{"formula": "Co3B", "sg": "I-4", "lab value": "Co3B (Pnma): density 8.131 g/cm³ (X-ray)", "xc": "DFT-r2SCAN", "theoretical density [g/cc]": 8.49, "energy relative to competing phases [meV/atom]": 38, "cohesive energy of the solid [eV/atom]": 5.20, "Fermi-level density of states [per eV per atom]": 0.72}
{"formula": "ScPdZn", "sg": "Cmcm", "xc": "DFT-r2SCAN", "theoretical density [g/cc]": 7.03, "energy relative to competing phases [meV/atom]": -41, "cohesive energy of the solid [eV/atom]": 3.93, "Fermi-level density of states [per eV per atom]": 0.53}
{"formula": "Cs2AuHg", "sg": "Amm2", "xc": "DFT-r2SCAN", "theoretical density [g/cc]": 6.18, "energy relative to competing phases [meV/atom]": -6, "cohesive energy of the solid [eV/atom]": 1.63, "Fermi-level density of states [per eV per atom]": 0.56}
{"formula": "NaDyO2", "sg": "I41/amd", "xc": "DFT-r2SCAN", "theoretical density [g/cc]": 6.69, "energy relative to competing phases [meV/atom]": -120}
{"formula": "Ce3Sn", "sg": "Pm-3m", "xc": "DFT-r2SCAN", "theoretical density [g/cc]": 7.73, "energy relative to competing phases [meV/atom]": -22, "cohesive energy of the solid [eV/atom]": 4.32, "Fermi-level density of states [per eV per atom]": 1.44}
{"formula": "Ca2Ir2Si2B", "sg": "C2/m", "xc": "DFT-r2SCAN", "theoretical density [g/cc]": 7.13, "energy relative to competing phases [meV/atom]": -12, "cohesive energy of the solid [eV/atom]": 5.71, "Fermi-level density of states [per eV per atom]": 0.21}
{"formula": "AgIn2AsSe2", "sg": "I-4m2", "xc": "r2SCAN+rVV10", "theoretical density [g/cc]": 5.68, "energy relative to competing phases [meV/atom]": 15, "cohesive energy of the solid [eV/atom]": 3.26}
{"formula": "HgSnSe", "sg": "Cmme", "xc": "r2SCAN+rVV10", "theoretical density [g/cc]": 8.30, "energy relative to competing phases [meV/atom]": 43, "cohesive energy of the solid [eV/atom]": 2.58, "Fermi-level density of states [per eV per atom]": 0.13}
{"formula": "BaSnF6", "sg": "R-3", "xc": "rev-vdW-DF2", "theoretical density [g/cc]": 5.20, "energy relative to competing phases [meV/atom]": -101}
{"formula": "Sr6In2N", "sg": "P-1", "xc": "DFT-r2SCAN", "theoretical density [g/cc]": 4.09, "energy relative to competing phases [meV/atom]": -9, "cohesive energy of the solid [eV/atom]": 2.80, "Fermi-level density of states [per eV per atom]": 0.26}
{"formula": "Aurivillius-phase Bi2W2O9", "sg": "Pbcn", "xc": "r2SCAN+rVV10", "theoretical density [g/cc]": 8.95, "energy relative to competing phases [meV/atom]": -5, "cohesive energy of the solid [eV/atom]": 5.69}
{"formula": "BiU2ON", "sg": "I-4m2", "xc": "DFT-r2SCAN", "theoretical density [g/cc]": 11.99, "energy relative to competing phases [meV/atom]": -7, "cohesive energy of the solid [eV/atom]": 6.09, "Fermi-level density of states [per eV per atom]": 0.51}
{"formula": "LuMoSi", "sg": "Pnma", "xc": "DFT-r2SCAN", "theoretical density [g/cc]": 9.20, "energy relative to competing phases [meV/atom]": -13, "cohesive energy of the solid [eV/atom]": 5.49, "Fermi-level density of states [per eV per atom]": 0.49}
{"formula": "Mg4Ta6O19", "sg": "I23", "xc": "r2SCAN+rVV10", "theoretical density [g/cc]": 7.22, "energy relative to competing phases [meV/atom]": 213, "cohesive energy of the solid [eV/atom]": 6.77}
{"formula": "Cs5Te3", "sg": "I4/m", "xc": "DFT-r2SCAN", "theoretical density [g/cc]": 4.37, "energy relative to competing phases [meV/atom]": -7, "cohesive energy of the solid [eV/atom]": 2.49}
{"formula": "wurtzite-stannite Cu2ZnSiSe4", "lab value": "density 5.25 g/cm³", "xc": "r2SCAN+rVV10", "theoretical density [g/cc]": 5.34, "energy relative to competing phases [meV/atom]": 2, "cohesive energy of the solid [eV/atom]": 3.67}